LDA run on La₁₂Y₃Sc (P4/mmm, No. 123), Laᵢ× defect, 32-atom cell, from the pure elements (remark: doubtful: it includes the strain energy of another functional's geometry) finished: E_form = 1.04 eV
PET-MAD-S 1.6 (machine-learned potential) run on TiNbC (R-3m, No. 166), V_Ti× defect, 24-atom cell, from the pure elements finished: E_form = 4.75 eV
r²SCAN run on InGa₂B₂As₅ (Cm, No. 8), Inᵢ× defect, 30-atom cell, from the pure elements finished: E_form = 1.88 eV
PET-OMat-S (machine-learned potential) run on GaAl₃As₄ (R3m, No. 160), V_As× defect (site 2 of 4), under -2% of biaxial strain in the (0001) plane ({111} on the underlying cubic axes), 32-atom cell, from the pure elements finished: E_form = 3.45 eV
rev-vdW-DF2 run on WMo₃S₂Te₆ (Pmm2, No. 25), S_Te× defect (site 2 of 3), 24-atom cell, from the pure elements finished: E_form = -0.95 eV
GGA-PBEsol run on CsRb₂Au₃As₂ (R-3m, No. 166), V_As× defect, 32-atom cell, from the pure elements (remark: doubtful) finished: E_form = 2.17 eV
r²SCAN run on CoNi3Cu4 (P4mm), neutral Ni-on-Co antisite, 32-atom cell, from the pure elements finished: E_form = -0.05 eV
MACE-MPA-0 (machine-learned potential) run on InAl₃PAs₃ (P3m1, No. 156), Hᵢ× defect, 48-atom cell, from the pure elements finished: E_form = 1.20 eV
WC run on In₃Au₄Sb₃Bi₂ (Cm, No. 8), V_Au× defect (next to 3 Bi and 5 Sb), 36-atom cell, from the pure elements (remark: doubtful: it includes the strain energy of another functional's geometry) finished: E_form = 0.19 eV
HSE run on Ba₂MgAl₇ (P-4m2, No. 115), V_Al× defect (site 3 of 5), 30-atom cell, from the pure elements (remark: doubtful: it includes the strain energy of another functional's geometry) finished: E_form = 1.27 eV
HSE run on Mg₂La₃Ga₉ (C2/m, No. 12), Mg_Ga× defect (3-fold site), 28-atom cell, from the pure elements (remark: doubtful: it includes the strain energy of another functional's geometry) finished: E_form = 0.63 eV
MACE-MPA-0 (machine-learned potential) run on Sc₄Pt₂AgCu (R-3m, No. 166), V_Pt× defect, 32-atom cell, from the pure elements finished: E_form = 3.32 eV
r²SCAN run on Ni₆In₂N (Fm-3m, No. 225), V_N× defect, 36-atom cell, from the pure elements finished: E_form = 0.66 eV
r2SCAN+SOC run on In₆NAs₅ (Cm, No. 8), V_In× defect (site 2 of 4), 36-atom cell, from the pure elements (remark: doubtful: it includes the strain energy of another functional's geometry) finished: E_form = 3.61 eV
r²SCAN run on Ta₄CoSi (I422, No. 97), Ta_Si× defect, 24-atom cell, from the pure elements finished: E_form = 4.17 eV
HSE run on Ba₅Sr₅Mg₂ (C2/m, No. 12), V_Sr× defect (12-fold site), 36-atom cell, from the pure elements (remark: doubtful: it includes the strain energy of another functional's geometry) finished: E_form = 0.93 eV
GGA-PBEsol run on Sc₂Zn₃Si (Fmmm, No. 69), V_Zn× defect (site 1 of 2), 36-atom cell, from the pure elements finished: E_form = 1.47 eV
r2SCAN+D4+SOC run on Ba₅Au₂Ga (I4/mcm, No. 140), Au_Ga× defect, 32-atom cell, from the pure elements (remark: doubtful: it includes the strain energy of another functional's geometry) finished: E_form = -0.63 eV
GGA-PBEsol run on AsS₂, As_S× defect (next to 1 S) in a sheet, 30-atom cell, S-rich finished: E_form = 1.21 eV
GGA-PBEsol run on Ag₅Al₇ (Pm, No. 6), V_Ag× defect (site 3 of 4), 24-atom cell, Al-rich finished: E_form = 0.62 eV
HSE run on ScHfPt₆ (P4/mmm, No. 123), V_Hf× defect, 32-atom cell, from the pure elements (remark: doubtful: it includes the strain energy of another functional's geometry) finished: E_form = 5.99 eV
rMS-RPBEl run on PtAu₂ (P-3m1, No. 164), V_Pt× defect, 27-atom cell, Pt-rich (remark: doubtful: it includes the strain energy of another functional's geometry) finished: E_form = 1.19 eV
MACE-MPA-0 (machine-learned potential) run on La2IrAgZn (P-1), neutral Ag-on-Ir antisite, 30-atom cell, from the pure elements finished: E_form = 1.21 eV
r²SCAN run on RbCa₂Cl₅ (Immm, No. 71), Oᵢ× defect, 32-atom cell, from the pure elements finished: E_form = 0.88 eV
r2SCAN+D3(BJ) run on In₅Ga₃Te₂Se₆ (P3m1, No. 156), In_Se× defect (site 5 of 6), 48-atom cell, from the pure elements finished: E_form = 2.47 eV
GAM run on Ti2Ir2NiCuGa2 (P-4m2), neutral Ir-on-Cu antisite, 32-atom cell, from the pure elements (remark: doubtful: it includes the strain energy of another functional's geometry) finished: E_form = -1.46 eV
r²SCAN run on SnSi₄C₂Ge₃ (Cm, No. 8), C_Si× defect (next to 1 C), 30-atom cell, from the pure elements finished: E_form = 1.97 eV
HSE run on Sc6Au5Ga (C2/m), neutral N interstitial, 36-atom cell, from the pure elements (remark: doubtful: it includes the strain energy of another functional's geometry) finished: E_form = -1.23 eV
HSE run on Al₂BAs₃ (Imm2, No. 44), V_B× defect, 30-atom cell, from the pure elements (remark: doubtful: it includes the strain energy of another functional's geometry) finished: E_form = 2.36 eV
LAK run on Ge₃Si₃N₈ (Cc, No. 9), V_N× defect (site 6 of 8), 28-atom cell, from the pure elements (remark: doubtful: it includes the strain energy of another functional's geometry) finished: E_form = 4.77 eV
GGA-PBEsol run on KH3Cu2P2O8F2 (C2/m), neutral O vacancy (site 2 of 3), 36-atom cell, from the pure elements finished: E_form = 3.93 eV
PET-OMat-S (machine-learned potential) run on Zr2AuZn (P4/mmm), neutral Au-on-Zn antisite, 32-atom cell, from the pure elements finished: E_form = -0.39 eV